Simulation summary

lanthanum chromium oxide LaCrO₃ (space group Pnma), (111) facet by r2SCAN (remark: may be polar) → surface energy per unit area 1.82 J m-2
Zn$_{2}$TeI$_{3}$ (space group P2$_{1}$/c) by r2SCAN+D4 → density 4.99 g/cc, energy relative to competing phases 28 meV atom⁻¹
SrZrO3 (space group Pnma) by r2SCAN+rVV10 → G-modulus 90 GPa, elastic modulus 229 GPa; vs measured: Young's modulus = 170 GPa (perovskite)
MnPd$_{7}$As$_{2}$ (space group I4/mmm), (118) surface plane by r2SCAN → surface energy per unit area 1.18 J m-2
Pd$_{5}$CuAs (space group P4/mmm), (112) surface plane by the study of adsorption in BEEF-vdW (on RPBE's structures) → BEEF-vdW ensemble uncertainty in the H adsorption energy 0.11 eV, BEEF-vdW uncertainty in the adsorption energy of CO 0.19 eV, BEEF-vdW ensemble uncertainty in the adsorption energy difference between H and CO 0.12 eV
Mg$_{2}$Ir$_{5}$BeB$_{2}$ (space group P4/mbm) by r2SCAN → elongation of the equilibrium crystal shape 1.06, flatness of the Wulff polyhedron 1, fraction of the Wulff shape covered by the predominant {hkl} family 28 %, average surface energy γ$_{avg}$ of the Wulff particle 2.262 J m-2, ΔE$_{f}$ (5 nm particle) -0.339 eV atom⁻¹, sphericity of the equilibrium crystal shape 0.95
Ti$_{4}$MnRu$_{3}$ (space group P4/mmm), (118) surface plane by r2SCAN → surface energy per unit area 2.75 J m-2
Ta2V3Mn (space group R-3m), (01-12) surface, no spin by r2SCAN → surface energy per unit area 3.48 J m-2
Pd$_{2}$AgGa (space group P4/mmm), (110) surface plane by r2SCAN → WF 4.54 eV
SiSeS (space group Ima2) by r2SCAN+D4 → volume 26.8 Å3/atom
MgZn$_{15}$Ta$_{8}$N$_{24}$ (space group P1) by r2SCANh → ΔH$_{f}$ -0.74 eV atom⁻¹
Cu$_{11}$Al$_{9}$ (space group P2/m) by r2SCAN → G-modulus 77 GPa, elastic modulus 193 GPa
SrLa$_{9}$Sn$_{2}$O$_{18}$ (space group P$\bar{3}$) by HSE06 → magnetic moment per atom 0.00 μB per atom
MgIn$_{2}$S$_{4}$ (magnesium thioindate) (space group P4$_{1}$22) by derived from HSE06, and from the study of self-trapping (r2SCAN+rVV10, with the carrier's self-interaction removed), with any spin-orbit correction → calculated conduction band minimum relative to the small hole polaron level, with any spin-orbit correction to E$_{g}$ 1.69 eV
CuIn$_{3}$Sb$_{2}$Te$_{2}$ (space group P$\bar{4}$m2), (001) surface plane by r2SCAN → surface energy per unit area 0.25 J m-2
GaGeSb (space group P-3m1), (01-12) surface by r2SCAN+rVV10 → ionization potential (IP) 4.62 eV
chalcopyrite copper indium ditelluride, (110) surface plane by RPBE → RPBE-calculated hydrogen adsorption energy ΔE_H* 0.66 eV, adsorption energy of OOH calculated with the RPBE functional 3.959 eV, energy of adsorption of H minus that of OOH using the Hammer–Hansen–Nørskov revised PBE (RPBE) functional -3.30 eV
Pt$_{32}$B (space group P$\bar{4}$3m), no spin by r2SCAN → density 20.70 g/cc, cohesive energy of the solid 5.68 eV atom⁻¹, DOS at the Fermi level 1.62 per eV per atom
Ti$_{6}$GaC (space group R$\bar{3}$), dilute Pd solute by r2SCAN → Pd solution energy E$_{sol}$ -0.98 eV, ΔH$_{sol}$(Pd) at saturation 0.39 eV, lattice volume change per dissolved palladium atom 0.3 Å³
Ag2BeSnS4 (space group I-42m) by a search for surface states (r2SCAN+rVV10) (remark: may differ on a face or cut of like energy) → calculated extent of unoccupied surface states into the band gap 0.00 eV, calculated extension of filled surface states into the gap from the valence band edge 0.00 eV, calculated energy range of the band gap covered by surface states 0.00 eV
NiTeO$_{4}$ (space group P2$_{1}$/c) by r2SCAN+U → largest atomic magnetic moment 1.71 Bohr magnetons, J$_{s}$ 0.00 T, ferromagnetic stabilization energy relative to the lowest competing magnetic order -16 meV per magnetic atom
ZnIn$_{2}$GeN$_{4}$ (space group I$\bar{4}$2m), Cd in an interstitial position by r2SCAN → net cell magnetic moment change ΔM for one added Cd atom 0.00 Bohr magnetons
scheelite-type barium tungsten oxide (space group I4$_{1}$/a), (001) surface plane by r2SCAN+rVV10 → electron affinity (semilocal DFT) 2.12 eV, ionisation potential from a semi-local functional 7.35 eV
Rb$_{16}$MnFe$_{15}$F$_{48}$ (space group Fmmm) by r2SCAN+U → G-modulus 32 GPa, elastic modulus 84 GPa
ScIr$_{2}$O$_{6}$ (space group P$\bar{3}$1m), neutral vacancy on the O sublattice, O-rich by r2SCAN → E$_{form}$ 2.93 eV
Sc$_{2}$BiTe (space group Pbcm) by HSE06 with spin-orbit coupling → calculated VBM–CBM gap 0.00 eV
Ba$_{3}$Ni$_{6}$V$_{2}$O$_{8}$(AsO$_{4}$)$_{4}$ (space group P1) by r2SCAN+U+rVV10 → ΔH$_{f}$ -1.99 eV atom⁻¹
CrZr3S8 (space group R-3m) by r2SCAN+rVV10 (remark: the magnetic order is undecided) → magnetic moment per atom 0.20 μB per atom
V$_{20}$RuSi$_{4}$C$_{7}$ (space group Cmm2), (101) surface plane by r2SCAN → surface energy per unit area 2.67 J m-2
Hf3Ta2Ge3 (space group P63/mcm), (10-12) surface by r2SCAN → surface energy per unit area 2.18 J m-2
LiNi4Cu7 (space group P4mm) by r2SCAN (remark: the magnetic order is undecided) → magnetic moment per atom 0.21 μB per atom
NaSrZrSbO$_{6}$ (space group F$\bar{4}$3m) by r2SCAN → ΔH$_{f}$ -2.69 eV atom⁻¹